Calculated properties

1. Sn3CuAg2 (space group R-3c): HSEsol calculated band gap 0.00 eV